Simulation summary

| Formula | Symmetry | System | Functional | Remark | Result |
|---|---|---|---|---|---|
| the gas-phase dissociative ionization e⁻ + Mo(O)EtCl → Mo(O)Et + Cl⁺ + 2 e⁻ | - | - | r2SCAN-D4//ωB97X-D3(BJ) | not checked against measurements; a ground state's spin is unsure | reaction threshold energy from thermochemistry at 0 K 17.59 eV |
| rearranged form of α-cristobalite SiO2(101) with NH2 | - | recoil ejection of O from the surface, O sitting 2.29 Å below the top atom, 2-fold coordinated to substrate Si, one run after a 12.33 eV kick straight out along the normal, lateral cell area 1.63 nm², 0 K | r2SCAN molecular dynamics | - | backward pull on the O atom 56.78 fs into the trajectory 0.25 eV/Å; backward pull on the O atom 70.28 fs into the trajectory 0.03 eV/Å; backward pull on the O atom 83.78 fs into the trajectory 0.06 eV/Å |
| SiBrCH3 adsorbed on Si-terminated TiSi(210) (axes b < c < a) | - | - | r2SCAN+rVV10//rev-vdW-DF2 | the same calculation in rev-vdW-DF2 missed its lab check | formation energy w.r.t. CH4(g) + SiH4(g) + HBr(g) + H2(g) -1.50 eV |
| β-Si3N4(0001) with 6.0 NH2 and 6.0 NH per nm² | - | C atom (in C8H11O2Si; bonded to 2 C and Si) of the adsorbed product of the step N-H* + SiPh(OMe)3 → N-SiPh(OMe)2* + MeOH, coverage 0.67 per nm² | PBEsol ΔSCF on r2SCAN+rVV10 geometries | not checked against measurements; the product may have lower forms | core-level C 1s binding-energy shift (relative to C bonded to 2 C and Si in gaseous SiPh(OMe)3) -1.16 eV |
| amorphous Hf2Si2O5N2 | - | reaction Si-N + H2O → Si-OH + H-N of one molecule with one Si-N bond, mean over 3 typical bonds | rev-vdW-DF2 on r2SCAN+rVV10 geometries | barely checked against measurements; a learned potential made the glass; probably about 0.2 eV too low, to judge by coupled cluster on molecules; the search is unsure in glasses with a metal; many such bonds gave no path; at some sites the attacked bond doesn't fully break; includes the molecule's move from another atom, where it may react more easily; at some sites a higher saddle may lie on the way | ETS − E(lowest state of the molecule beside the bond) 2.55 eV |
| bare Ir(111) | - | surface Ir atom (bonded to 9 Ir, and to Cl and Si of the adsorbate; level with the adsorbate-free surface's top heavy atom) beside reacted SiH2Cl2 (split into Cl2Si (on Ir) and 2 × H (on Ir)), coverage 0.98 per nm² | PBEsol ΔSCF on r2SCAN+rVV10 geometries | its lab check passed, but had no case like this; other products may be lower | Fermi-referenced Ir 4f7/2 XPS binding energy calibrated to a single measured peak 60.47 eV; Ir 4f7/2 binding energy shift relative to the substrate peak -0.34 eV |
| clean W(110) | - | surface W atom (bonded to 10 W, and to 2 C of the adsorbate; 0.1 Å above the adsorbate-free surface's top heavy atom) beside intact adsorbed Ru(EtCp)2, adsorbate coverage of 0.88 per nm² | RPBE ΔSCF on r2SCAN+rVV10 geometries | its lab check passed, but had no case like this; partly dissociated, with a bond stretched by over 18% | Fermi-referenced W 4f7/2 XPS binding energy calibrated to a single measured peak 31.28 eV; W 4f7/2 binding energy shift relative to the substrate peak -0.11 eV |
| aqueous cleavage of the Si-Si bond of Si(SiH3)(PH2)(OH)-SiH3 (a cluster model of silicon with phosphorus) by OH⁻ | - | 3 extra explicit H2O, [etchant] = 1 M, associative pathway | DLPNO-CCSD(T)/CBS//B3LYP-D4 plus ωB97M-V/SMD solvation | this method missed its lab check | ΔG(separated reactants → product complex) at 25 °C -103.3 kJ/mol |
| amorphous InGaZnO_x (In/Ga/Zn molar ratio 5/1/3) | - | Ga atom (neighbours O at 1.80, 1.88, 1.88 and 1.92 Å; nearest metal In at 2.91 Å), defect-free, melt-quenched sample 1 | r2SCAN ΔSCF | not checked against measurements; a learned potential made the glass | EB(Ga 2p) − ⟨EB(Ga 2p, defect-free film)⟩ 0.17 eV |
| Si | Fd-3m | Rh dopant on the Si lattice site at the positive (interstitial) Frank partial, Burgers vector 1/3⟨111⟩, line along ⟨110⟩, fault plane (111), core structure: 5/7 ring, with every atom fourfold, one defect per 15.4 Å of line | r²SCAN | this method missed its lab check | dislocation binding energy with the Fermi level at the middle of the band gap, positive if attractive, defect charge +1 in the bulk and 0 at the dislocation core 1.25 eV; defect–dislocation interaction energy at defect charge q = +1, with attraction counted as positive 1.07 eV; defect–dislocation interaction energy at defect charge q = 0, with attraction counted as positive 1.29 eV; defect–dislocation interaction energy at defect charge q = -1, with attraction counted as positive 1.52 eV |
| gas-phase dissociative ionization e⁻ + AlMe2(OH) → AlMe2⁺ + OH + 2 e⁻ | - | - | B2GP-PLYP-D3(BJ)//ωB97X-D3(BJ) | not checked against measurements | reaction threshold energy from thermochemistry at 0 K 11.70 eV |
| amorphous In-Ga-Zn oxide (In:Ga:Zn = 10:1:1) | - | O atom (bonded to 2 In and 2 Ga; 2.66 Å from the defect) at interstitial H (charge -1; as a hydroxyl; nearest metals In at 2.6 Å, Ga at 2.6 Å, Ga at 2.8 Å, In at 2.8 Å and In at 3.1 Å) | LAK on r2SCAN geometries | such values missed their lab check; a learned potential made the glass; it may ionize in a larger cell; metals trap two of the electrons, and in HSE06 such forms are almost never as stable as charge +1; includes a lasting rearrangement of the glass | ¹⁷O quadrupole coupling C_Q (eQV_zz/h) -1.41 MHz |
| an isolated pair of neutral Mn and In atoms | - | lowest electronic state found, positive if the In end is positive | scalar-relativistic r2SCAN | - | dipole moment μ at an interatomic distance of 1.3 Å -2.52 D; dipole moment μ at an interatomic distance of 1.4 Å -0.53 D; dipole moment μ at an interatomic distance of 1.5 Å -0.60 D; dipole moment μ at an interatomic distance of 1.6 Å -0.71 D; dipole moment μ at an interatomic distance of 1.8 Å -0.92 D; dipole moment μ at an interatomic distance of 2 Å -1.10 D |
| amorphous InGaZnO_x (In/Ga/Zn molar ratio 2/1/3) | - | In atom (neighbours O at 2.08, 2.10, 2.14, 2.16 and 2.16 Å; nearest metal Zn at 2.93 Å; 5.45 Å from the defect) at an O vacancy (charge +1; the missing O was bonded to 2 In and 2 Zn; nearest metals In at 1.8 Å, Zn at 1.8 Å, Zn at 2.4 Å, In at 2.4 Å and Zn at 3.7 Å) | LAK on r2SCAN geometries | a learned potential made the glass; it may ionize in a larger cell; this form is never the stable one in HSE06 | s contribution to the local spin moment in the PAW sphere 0.002 electrons; atomic p spin population (PAW sphere) 0.002 electrons; d spin density integrated over the atom's PAW sphere 0.001 electrons |
| monoclinic HfO2 | P2_1/c | gold replacing hafnium (Au_Hf), charge -2, spin 1/2, about C1 symmetry, nucleus: O with 4 Hf at 2.10 to 2.29 Å, 4.47 Å from the atom with the most spin | HSE | - | principal component of A(¹⁷O) with the smallest absolute value -3.69 MHz; ¹⁷O A-tensor eigenvalue of intermediate magnitude -3.74 MHz; ¹⁷O principal hyperfine coupling constant (largest in magnitude) -8.75 MHz; core spin-polarisation contribution to A_iso(¹⁷O) 1.24 MHz |
| Mg and Ta co-doped wurtzite GaN (16.7% and 8.33% of cation sites, respectively) | - | fully relaxed Ga36Mg8Ta4N48 supercell, one special quasi-random structure | HSE | not checked against measurements | basal-plane static dielectric constant at fixed strain 9.82; static dielectric constant along c at fixed strain 11.10 |
| Ca + Rb system (two neutral atoms in free space) | - | lowest state identified, spin-unrestricted SCF | scalar-relativistic r2SCAN | - | ⟨S²⟩ at 3.25 Å 0.94; ⟨S²⟩ at 3.5 Å 0.79; ⟨S²⟩ at 3.75 Å 0.79 |
| adlayer of CHC on the Si termination of CoSi2(111) | - | 1.12 nm² surface supercell | rev-vdW-DF2 | the surface itself rearranges; may be far too high, as forms that rebuild the surface were set aside | electron work function at a surface coverage of 15.2 nm⁻² 3.30 eV; average net Bader charge on each adsorbate at 15.2 nm^-2 -1.49 e |
| bare alpha-Al2O3 (0001) | - | surface O atom (bonded to 3 Al, and to Hf of the adsorbate; level with the adsorbate-free surface's top heavy atom) beside the adsorbed product of the step HfCl3* → HfCl2* + Cl* (earlier: HfCl4 dissociates at its bond to Cl), adsorbate coverage of 0.73 per nm² | r2SCAN on r2SCAN+rVV10 geometries | the product may have lower forms | ground-state Bader charge of O -1.59 e; O Bader charge (core-hole state, incl. hole charge) -0.93 e |
| homogeneous gas-phase silylation step SiH2Cl2 + SiH4 → SiH3SiHCl2 + H2 | - | - | PW6B95-D3(BJ)//ωB97X-D3(BJ) | not checked against measurements | ΔrH(298 K) 10.7 kJ/mol |
| wurtzite GaN | P6_3mc | copper replacing gallium (Cu_Ga), orientation-averaged, 1E20 defects/cm3, defect charge -1 e, 1 unpaired e⁻, free-carrier scattering not included | PBEsol (partly with r2SCAN force constants) + T-matrix and Boltzmann transport | the same calculation in r2SCAN missed its lab check on dopants that give free carriers; the defect's scattering is probably a little low; leaves out scattering by the defect's spin or reorientation; sensitive to a small gap between the defect's levels | lattice contribution to the thermal conductivity at 200 K 74.6 W/mK; lattice contribution to the thermal conductivity at 400 K 54.2 W/mK; lattice contribution to the thermal conductivity at 600 K 42.4 W/mK |
| hydrogen interstitial close to the amorphous Al2O3/amorphous In3GaZn2O8 interface | - | 0.2 Å from interface 2 in a-Al2O3, bonded to 1 O for q = +1 and to 1 Ga for q = -1 | HSE | one site in one model; a metastable level; the H stays a proton, with its electrons on the stack's own atoms; this method missed its lab check; includes rebonding | ε_vert(-1→0) − E_VBM(a-In3GaZn2O8) 0.04 eV; Franck-Condon shift in the final state of the -1 → 0 charge transition 2.22 eV; mass-weighted displacement ΔQ between charge states 0 and -1 4.2 amu^½ Å |
| a-InZnO (In:Zn = 1:2) | - | O atom (bonded to 2 In and 2 Zn; 2.99 Å from the defect) at an O vacancy holding two H (charge +2; as one H on metal and a hydroxyl; the missing O was bonded to 2 In and 2 Zn; nearest metals Zn at 2.0 Å, In at 2.1 Å, In at 2.6 Å, Zn at 3.0 Å and Zn at 3.0 Å) | r²SCAN | not checked against measurements; a learned potential made the glass; without the cell's charged background, about 0.2 eV higher per unit of positive charge; with the core hole its sign may differ | initial-state O 1s core-level binding energy shift relative to the O average in the defect-free film 0.37 eV; ΔEB(O 1s, initial state) with respect to the same site in the defect-free cell 0.12 eV |
| NiSi | Pnma | MnP-type phase, cell edges b < a < c, stretched along [010] with zero transverse and shear stresses | r²SCAN | not well converged with the k-mesh, so an early peak may not be real | Cauchy stress at 12.5% tensile strain 13.7 GPa; Cauchy stress at 15% tensile strain 15.1 GPa; Cauchy stress at 15.8% tensile strain 15.6 GPa; Cauchy stress at 16.6% tensile strain 15.8 GPa; Cauchy stress at 17.5% tensile strain 15.4 GPa; Cauchy stress at 18.1% tensile strain 15.1 GPa |